hybrid DFT (HSE06) gives an added C atom (bonded to 1 H at 1.14 Å and 3 Si at 1.93 to 1.95 Å; 2.7 Å into the Si0.75Ge0.25 from the Si0.75Ge0.25/SiO2 interface at the channel's upper face) at C on Si's site with added H (charge -1; 3.0 Å into the Si0.75Ge0.25 from the Si0.75Ge0.25/SiO2 interface at the channel's upper face) in a stack of HfO2/SiO2/strained-Si0.75Ge0.25(001) stack (Si in-plane lattice parameter) (remark: one small model of the interface; the alloy is an ordered stand-in) a ground-state intrinsic atomic orbital (IAO) charge on the carbon atom of -0.88 e.
hybrid DFT (HSE06) gives a C atom (bonded to 1 H at 1.09 Å and 3 Si at 1.86 to 1.87 Å; bonded to the added H; 3.9 Å into the 4H-SiC from the interface at the Si face (0001) of 4H-SiC) at a Si vacancy with added 3 H (charge -1; 3.4 Å into the 4H-SiC from the interface at the Si face (0001) of 4H-SiC) in a stack of SiO2 on the (0001) and (000-1) surfaces of 4H-SiC (remark: one small model of the interface) a ground-state intrinsic atomic orbital (IAO) charge on the carbon atom of -0.99 e.